{"formula": "tetragonal CaMnCoSi2", "sg": "No. 119", "xc": "r2SCAN meta-GGA", "field gradient Vzz (Ca) [×10²¹ V/m²]": -1.24, "field gradient's asymmetry (Ca)": 0.00, "quadrupole coupling size (Ca) [MHz]": 1.23, "highest NQR line (Ca) [MHz]": 0.263, "field gradient Vzz (Mn) [×10²¹ V/m²]": 0.87, "field gradient's asymmetry (Mn)": 0.00}
{"formula": "Na2SnTeO6", "sg": "P21/c", "xc": "r2SCAN meta-GGA", "field gradient Vzz (Te) [×10²¹ V/m²]": -1.17, "field gradient's asymmetry (Te)": 0.82}
{"formula": "monoclinic Ba2Pd2In3", "sg": "No. 12", "xc": "r2SCAN meta-GGA", "field gradient Vzz (Ba) [×10²¹ V/m²]": -15.0, "field gradient's asymmetry (Ba)": 0.53, "quadrupole coupling size (Ba) [MHz]": 85.5, "highest NQR line (Ba) [MHz]": 44.7, "field gradient Vzz (Pd) [×10²¹ V/m²]": 7.88, "field gradient's asymmetry (Pd)": 0.32}
{"formula": "olivine Cd2GeO4", "xc": "r2SCAN meta-GGA", "field gradient Vzz (Ge) [×10²¹ V/m²]": -4.09, "field gradient's asymmetry (Ge)": 0.96, "quadrupole coupling size (Ge) [MHz]": 19.4, "highest NQR line (Ge) [MHz]": 2.97}
{"formula": "hexagonal BaSrIn2Sn2", "sg": "No. 194", "xc": "r2SCAN meta-GGA", "field gradient Vzz (Sn) [×10²¹ V/m²]": -5.47, "field gradient's asymmetry (Sn)": 0.00}
{"formula": "orthorhombic SrAgAsO4", "sg": "No. 63", "xc": "r2SCAN meta-GGA", "field gradient Vzz (As) [×10²¹ V/m²]": -1.87, "field gradient's asymmetry (As)": 0.89, "quadrupole coupling size (As) [MHz]": 14.1, "highest NQR line (As) [MHz]": 7.91}
{"formula": "monoclinic SrMnHfN3", "sg": "No. 11", "xc": "r2SCAN meta-GGA", "field gradient Vzz (Sr) [×10²¹ V/m²]": -7.25, "field gradient's asymmetry (Sr)": 0.60, "quadrupole coupling size (Sr) [MHz]": 53.4, "highest NQR line (Sr) [MHz]": 8.64, "field gradient Vzz (Mn) [×10²¹ V/m²]": 6.45, "field gradient's asymmetry (Mn)": 0.04}
{"formula": "tetragonal Ba2Zn3Ga5", "sg": "No. 115", "xc": "r2SCAN meta-GGA", "field gradient Vzz (Ba) [×10²¹ V/m²]": 3.40, "field gradient's asymmetry (Ba)": 0.35, "quadrupole coupling size (Ba) [MHz]": 19.4, "highest NQR line (Ba) [MHz]": 9.89}
{"formula": "triclinic (NH4)4(H6TeO6)2(P4O12)·2H2O", "sg": "No. 2", "xc": "r2SCAN+rVV10", "field gradient Vzz (Te) [×10²¹ V/m²]": -3.27, "field gradient's asymmetry (Te)": 0.51}
{"formula": "tetragonal NbNi6Ga", "sg": "No. 123", "xc": "r2SCAN meta-GGA", "field gradient Vzz (Nb) [×10²¹ V/m²]": 2.30, "field gradient's asymmetry (Nb)": 0.00, "quadrupole coupling size (Nb) [MHz]": 17.8, "highest NQR line (Nb) [MHz]": 2.96, "field gradient Vzz (Ga) [×10²¹ V/m²]": 0.19, "field gradient's asymmetry (Ga)": 0.00}
{"formula": "tetragonal Mg2PtCu", "sg": "No. 119", "xc": "r2SCAN meta-GGA", "field gradient Vzz (Cu) [×10²¹ V/m²]": -2.47, "field gradient's asymmetry (Cu)": 0.00, "quadrupole coupling size (Cu) [MHz]": 13.1, "highest NQR line (Cu) [MHz]": 6.56}
{"formula": "hexagonal Hf6Sn2P", "sg": "No. 189", "xc": "r2SCAN meta-GGA", "field gradient Vzz (Sn) [×10²¹ V/m²]": 8.08, "field gradient's asymmetry (Sn)": 0.00, "field gradient Vzz (P) [×10²¹ V/m²]": -2.46, "field gradient's asymmetry (P)": 0.00}
{"formula": "hexagonal SnNbTe2", "sg": "No. 187", "xc": "r2SCAN+rVV10", "field gradient Vzz (Sn) [×10²¹ V/m²]": 9.89, "field gradient's asymmetry (Sn)": 0.00, "field gradient Vzz (Nb) [×10²¹ V/m²]": -5.41, "field gradient's asymmetry (Nb)": 0.00, "quadrupole coupling size (Nb) [MHz]": 41.9, "highest NQR line (Nb) [MHz]": 6.98}
{"formula": "ScAu2Zn2Ga2", "sg": "R-3m", "xc": "r2SCAN meta-GGA", "field gradient Vzz (Sc) [×10²¹ V/m²]": -0.36, "field gradient's asymmetry (Sc)": 0.00, "quadrupole coupling size (Sc) [MHz]": 1.94, "highest NQR line (Sc) [MHz]": 0.415, "field gradient Vzz (Zn) [×10²¹ V/m²]": -3.15, "field gradient's asymmetry (Zn)": 0.00}
{"formula": "tetragonal TiCuZn", "sg": "No. 129", "xc": "r2SCAN meta-GGA", "field gradient Vzz (Ti) [×10²¹ V/m²]": 0.82, "field gradient's asymmetry (Ti)": 0.00, "quadrupole coupling size (Ti) [MHz]": 4.92, "highest NQR line (Ti) [MHz]": 1.05, "field gradient Vzz (Cu) [×10²¹ V/m²]": -1.74, "field gradient's asymmetry (Cu)": 0.00}
{"formula": "SrMnRuP2", "sg": "I-4m2", "xc": "r2SCAN meta-GGA", "field gradient Vzz (P) [×10²¹ V/m²]": -1.98, "field gradient's asymmetry (P)": 0.02}